| crystal | symmetry | case | measured | functional | result |
|---|---|---|---|---|---|
| (0001) rhombohedral Pb<sub>3</sub>Ba surface | R-3m, rhombohedral | t<sub>film</sub> = 14.3 Å | - | DFT (r2SCAN) | work function 3.15 eV |
| zinc-blende GaN | F-43m | (110) surface, 7.9 Å film | GaN (P63mc): ionisation energy = 7.5 eV (p-type; sum of electron affinity and band gap) | DFT (PBE) | ionization potential 5.63 eV |
| hexagonal MoW<sub>2</sub>NbSe<sub>8</sub> | P-6m2, hexagonal | neutral Nb antisite on the W site (Nb<sub>W</sub>), 36-atom simulation cell | - | optB88-vdW | density of states within about 0.4 eV of the Fermi level 0.342 states/eV per atom |
| CdO | - | film with its surfaces parallel to the (001) planes, roughly 12 Å in thickness, outermost Cd sites occupied by Mg | - | hybrid DFT (HSE06) | ionization potential 5.93 eV |
| trigonal Al<sub>2</sub>TiHf<sub>3</sub>C<sub>2</sub> | P3m1, trigonal | W-on-Ti substitution (W<sub>Ti</sub>), site fraction 1/4 | - | DFT (r2SCAN) | density of states within about 0.4 eV of the Fermi level 0.317 states/eV per atom |
| (010) orthorhombic NiCoGeSi surface | Pmc2<sub>1</sub>, orthorhombic | t<sub>film</sub> = 11.6 Å | - | RPBE | density of states within about 0.2 eV of the Fermi level 0.359 states/eV per atom |
| CaPd2Ge2 | I4/mmm | - | - | DFT (PBE) | density of states within about 0.2 eV of the Fermi level 0.544 states/eV per atom |
| 1T-TiSe2 | P-3m1 | - | - | DFT (LDA) | density of states within about 0.4 eV of the Fermi level 0.379 states/eV per atom |